Computed values

We ran r²SCAN+D3(BJ) on ordered Si0.25Ge0.75C in P-43m and found that its energy of mixing from SiC and GeC in the F-43m structure is 4.593 meV/atom. When ordered Si0.75Ge0.25C in P-43m is calculated with WC (remark: doubtful: it includes the strain energy of another functional's geometry), the energy of mixing from SiC and GeC in the F-43m structure is 7.976 meV/atom.